DFT results

Compound, Symmetry, System, Method, Remark, Formation energy [eV per atom], lab value
ordered Ge₀.₃₇₅Sn₀.₃₇₅Si₀.₂₅, "Cm, #8", -, DFT-PBEsol, doubtful: it includes the strain energy of another functional's geometry, 0.17, -
Li2TaNbO6, Fm-3m, -, DFT-PBEsol, -, -2.58, -
NiS, "Fm3̄m, #225", -, PET-OMat-S (machine-learned potential), -, -0.20, NiS (phase not stated): formation enthalpy = -20.4 kcal/mol (298 K)
Sb₂Se₂Te, "R3m, #160", -, PBE+D3(BJ), -, -0.23, -
SnCaZn₂Hf₄O₁₂, "Immm, #71", -, DFT-PBEsol, -, -2.83, -
2H-SnS2, P-3m1, "sheet, 1 layer", SevenNet-0+D3(BJ) (machine-learned potential), -, -0.47, -
HfPtSi2, Pmn21, -, DFT-r2SCAN, doubtful: it includes the strain energy of another functional's geometry, -0.62, -
NiHg₂CdPb₂, "R3̄m, #166", -, DFT-PBE, doubtful: it includes the strain energy of another functional's geometry, 0.12, -